cubic scandium carbide Sc₄C₃ in I4̄3d | r2SCAN meta-GGA | energy of formation: -0.6 eV/atom
hexagonal ZnIn intermetallic in P6₃/mmc | r2SCAN meta-GGA | energy of formation: 0.0 eV/atom
Sm3CuGeS7 in P63 | r2SCAN meta-GGA | energy of formation: -1.7 eV/atom
cubic Li₂RhGa intermetallic in F4̄3m | r2SCAN meta-GGA | energy of formation: -0.5 eV/atom